With r²SCAN+D3(BJ), we obtain for Ac2SeSBr2 (No. 115) a static εr of 11.7. With DFT-PBEsol, we obtain for Ga2SeTe2 (No. 44) (ε_biax = +1% in the (001) plane) (remark: doubtful) a static εr of 13.7. Calculations on potassium silver oxide (KAgO2) (No. 63) with DFT-PBEsol yield a static εr of 6.8. With DFT-PBEsol, we obtain for NaInGeF6 (No. 149) a static εr of 10.5. Calculations on barium molybdenum oxide (Ba3MoO6) (No. 12) ((010) in-plane biaxial strain of +2%, no out-of-plane cell relaxation) with r²SCAN+D3(BJ) yield a static εr of 42.4. With DFT-PBEsol, we obtain for Ga2SSe2 (Cm) (remark: doubtful) a static εr of 11.4. With DFT-r2SCAN, we obtain for Cs3At2IBr3Cl3 (Cm) a static εr of 8.2. Calculations on ordered Sr2Sn0.5Ge0.5O4 (No. 12) with DFT-PBEsol yield a static εr of 19.3. Calculations on LiInSSe (I212121) (+3% uniaxial strain along [100], other dimensions held) with DFT-PBEsol yield a static εr of 8.7. With DFT-r2SCAN, we obtain for LiAlTe2 (I-42d) a static εr of 7.7. With DFT-PBEsol, we obtain for MgSiSb2 (Pna21) (remark: doubtful) a static εr of 14.3. Calculations on Fr2Ag5AuS4 (C2/m) with DFT-PBEsol yield a static εr of 7.6.